Task: estimate the HISS result for interstitial C near the interface of nitrided SiO2 on the polar faces of 4H-SiC (0.6 Å into the amorphous SiO2 from interface 2, the C face, (000-1), of 4H-SiC against nitrided SiO2, bonded to 1 N + 1 O + 1 Si at charge +2, bonded to 1 N + 1 O + 2 Si at charge -2) (remark: one site in one model; one charge is only metastable; includes a wider rearrangement of the stack; its depth differs with its charge; the same calculation in HSE06 missed its lab check).
Answer: ε(+1/0) − E_VBM, 4H-SiC -0.25 eV